{"formula": "Cl-terminated Si(100)-(2×1), one Cl per dimer atom", "case": "etch step (*Ge)2SiCl2 + Cl2(g) → (*Ge)SiCl3 + *GeCl (Cl2 breaking the Si-Ge back bond; once the site has reacted with 1 Cl2; Ge in place of two of the site's Si neighbours), 1.18 nm² cell", "xc": "ωB97M-V//r2SCAN+rVV10", "remark": "r2SCAN+rVV10 missed its lab check on barriers; a lower path may exist; includes the strain of a crowded layer", "intrinsic activation energy (relative to the adsorbed reactant) [eV]": 0.61, "E_TS relative to the separated reactants [eV]": 0.42, "reverse barrier [eV]": 3.07, "effective activation energy E_a,eff (largest uphill climb from any state to a later one) [eV]": 0.61}
{"formula": "F₂ on clean Co(0001)", "case": "coverage 1.19 per nm², reacted: split into 2 × F (on Co), 1 F-F bond opened", "xc": "rev-vdW-DF2", "remark": "the same calculation in r2SCAN+rVV10 missed its lab check", "E_ads for reactive adsorption from the gas phase (negative if exothermic) [eV]": -6.42}